Calculated properties

monoclinic HfO₂, vanadium atom occupying a hafnium lattice site, net spin moment: 2 μB for charge -1, 3 μB for charge -2
functional: HSE06
remark: such energies were too low in their lab check
vertical photoionization energy (electron release from charge -2): 2.16 eV